Computed values

With r2SCAN+rVV10, we obtain for HgCd₂SeS₂ (Cmc2₁, orthorhombic) a m_e* of 0.10 m0.
With DFT (r2SCAN), we obtain for LuTl₃ (Pm-3m, cubic) a Fermi-level density of states of 0.48 per eV per atom.